Calculated properties

The (11-20) facet of ordered PbS0.5Te0.5 (R3m) (6.4 Å film) was studied in DFT (LDA), where its conduction band minimum below the vacuum level equals 3.93 eV.

Scandium incorporated on the yttrium sublattice (ScY) (17-fold site) in YSi3 (I4/mmm) (1 in 8) was studied in DFT-PBEsol, where its substitutional energy equals 0.42 eV.

Bi substituting for Sn in Hf6MnSn2 (P-62m) (1 in 6) was studied in DFT (LDA), where its density of electronic states g(E) within roughly 0.4 eV on either side of the Fermi level equals 0.917 states/eV per atom.

Within HSE06@PBE, selenium incorporated on the iodine sublattice (SeI) (next to 2 I) in SbI3Cl8 (P-1) (11.1% Se) is found to have a theoretical largest spacing between adjacent energy levels near the Fermi level of 0.831 eV, a theoretical electronic gap between occupied and empty levels of 0.831 eV, a net magnetic moment of the simulation cell (spin only) of 1 Bohr magnetons and a max. atomic spin moment ms of 0.165 Bohr magnetons.

Within DFT-HSE06, ordered RbKCdSn0.5Si0.5 (Amm2) (remark: doubtful: it includes the strain energy of another functional's geometry) is found to have a RbKCdSn–RbKCdSi mixing energy (Amm2 endmembers as reference) of 0.969 meV per atom.

Nickel incorporated on the rhodium sublattice (NiRh) in MoIr2Rh (Cmcm) (1 in 8) was studied in TM (remark: doubtful: it includes the strain energy of another functional's geometry), where its substitutional energy equals 0.52 eV.

TiSi2-type titanium digermanide was studied in WC (remark: doubtful: it includes the strain energy of another functional's geometry), where its E_f equals -0.50 eV atom⁻¹.

Within DFT-PBEsol, aluminium monosulfide (Fm-3m) is found to have a volume of 16.9 Å³ per atom.

Within DFT-r2SCAN, filled beta-Mn-type Mo3Ni2N is found to have an E_f of -0.28 eV atom⁻¹.

CuIn2PSe2 (I-4m2) was studied in DFT-PBEsol, where its second-order elastic constant C44 equals 34.23 GPa, its isotropic Poisson ratio (VRH) equals 0.326, its polycrystalline P-wave velocity equals 4.240 km/s, its transverse sound velocity vt of the polycrystalline aggregate equals 2.153 km/s and its Debye temperature from elastic wave velocities equals 247.2 K.

Within DFT-r2SCAN, a neutral missing aluminum atom (VAl) (site 2 of 2) in BeAl2Te4 (I-4) (35-atom cell) is found to have a net magnetic moment of the simulation cell (spin only) of 1 Bohr magnetons and a max. atomic spin moment ms of 0.116 Bohr magnetons.

Within DFT-PBEsol, Mg3Se2S (Pm) is found to have a volume of 24.9 Å³ per atom.

Within optPBE-vdW, Hg substituting for In in In (I4/mmm) (1 in 32) is found to have a substitutional energy of 0.05 eV.

Within SevenNet-l3i5 (machine-learned potential), sulfur incorporated on the oxygen sublattice (SO) in KBa2BiO (P2/m) (1 in 6) is found to have a substitutional energy of 1.57 eV.

The (11-20) surface of CaYTeSe (R3m) (4.2 Å film) was studied in DFT-r2SCAN, where its theoretical band gap equals 0.00 eV.

Ca2RhIn3 (R-3m) was studied in DFT-r2SCAN, where its a equals 5.913 Å and its unit-cell edge length c equals 13.83 Å.

Within DFT-r2SCAN, antimony incorporated on the mercury sublattice (SbHg) in Mg2HgS3 (Fdd2) (1 in 4) is found to have a net magnetic moment of the simulation cell (spin only) of 1 Bohr magnetons and a max. atomic spin moment ms of 0.312 Bohr magnetons.

Within TM, Sc3Au2Cu (P4/mmm) (remark: doubtful: it includes the strain energy of another functional's geometry) is found to have an E_f of -0.55 eV atom⁻¹.

Within DFT-r2SCAN, the (100) facet of Ti4Nb4Zn (I4/mmm) (4.7 Å film) is found to have an average nearest-neighbor distance ⟨dNN⟩ of 2.721 Å, a height difference between the highest and lowest nuclei in the film of 2.886 Å and a minimum distance between any two atoms of 2.706 Å.

Within DFT-HSE06, a neutral In-on-P antisite (next to 1 Al, 2 Ga and 1 In) in In2GaAlP4 (Pc) (32-atom cell, from the pure elements) is found to have a ΔEf of 3.09 eV.

Within PET-OMAD-S (machine-learned potential), ordered Hf0.5Ti0.5WAs2 (Cm) is found to have a volume of 17.0 Å³ per atom.

Within SevenNet-0 (machine-learned potential), a neutral hydrogen interstitial (H_i) in Sc8As3Te3Se (R-3m) (30-atom cell, from the pure elements) is found to have a ΔEf of -1.18 eV.

ZrAg2In (Fm-3m) was studied in DFT-r2SCAN, where its a equals 6.759 Å, its density equals 9.075 g/cm3, its average nearest-neighbor distance ⟨dNN⟩ equals 2.927 Å and its minimum distance between any two atoms equals 2.927 Å.

Within DD-RSH-CAM+SOC, LaAuOS (Cmme) is found to have a theoretical largest spacing between adjacent energy levels near the Fermi level of 1.875 eV and a theoretical electronic gap between occupied and empty levels of 1.875 eV.